GaN(0001):F (3 F per 4 top Ga), etch step *GaF + *N + HF(g) + H2O(g) → *GaF-F + *N-H + H2O(g), where F is shared with Ga (HF splitting its H-F bond over GaF and N, with H2O as the proton's relay), starting geometry around one N atom: N-Ga bonds of 1.95, 1.97, 1.98 and 1.99 Å, in a cell of 1.05 nm² by r2SCAN+rVV10 (remark: other bonds change too; the polar slab has an unscreened field) → ZPE correction to ΔE_coads of both molecules before reaction 0.22 eV